Compound & Space group & Functional & Remark & ΔHf [eV atom⁻¹] \\
\hline
KFe2As2 & I4/mmm & SCAN & doubtful: it includes the strain energy of another functional's geometry & -0.3 \\